DFT results

Compound & Symmetry & System & Method & Remark & Result \\
\hline
Ti$_{3}$Ni & Cmcm, #63 & - & vdW-DF2 & - & average DOS within approximately ±0.2 eV of the Fermi level 1.132 states/eV per atom \\
Ti$_{2}$Fe & I4/mmm, #139 & (001) surface plane, d$_{slab}$ = 9.4 Å & r2SCAN meta-GGA & doubtful & surface energy per unit area 1.66 J/m^2 \\
Pd$_{12}$Al$_{3}$Cd & Im$\bar{3}$m, #229 & - & r2SCAN meta-GGA & - & volume per atom 14.9 Å^3/atom \\
RbKPdBr$_{4}$ & Pmmm, #47 & Ba incorporated on the Rb sublattice, 1 out of 8 & PET-MAD-S 1.6 (machine-learned potential) & - & substitution energy -2.75 eV \\
ordered InP$_{0.75}$As$_{0.25}$ & P3m1, #156 & neutral interstitial In, vs. pure elements, 32 atoms/cell & PET-MAD-S 1.6 (machine-learned potential) & - & formation energy 2.08 eV \\
ordered Cd$_{0.75}$Zn$_{0.25}$O & Cmmm, #65 & - & DFT (PBEsol) & - & volume per atom 12.3 Å^3/atom \\
Ti$_{3}$InN & Pm$\bar{3}$m, #221 & - & SOGGA & - & calculated occupied-unoccupied gap 0.000 eV \\
ordered Ge$_{0.6875}$Si$_{0.3125}$ & Cm, #8 & - & GFN1-xTB (tight binding) & - & calculated widest band gap in the vicinity of the Fermi level 0.213 eV; calculated occupied-unoccupied gap 0.213 eV \\
Lu2Sc2CS3 & Cmmm & - & HSE06 hybrid DFT & - & calculated band gap 0.00 eV \\
NiCuAl3 & - & (11-20) film, about 8 Å thick & DFT-LDA & - & average DOS within approximately ±0.2 eV of the Fermi level 0.478 states/eV per atom \\
KCNS & - & thin film exposing the (010) face, approximately 13 Å thick, with Te on the outermost S sites & MS2 & - & ionization potential (IP) 5.73 eV \\
Cd5ZnSe3Te3 & P3m1 & neutral Se vacancy (site 2 of 3), 36-atom cell, from the pure elements & r2SCAN+D3(BJ) & - & formation energy 3.49 eV \\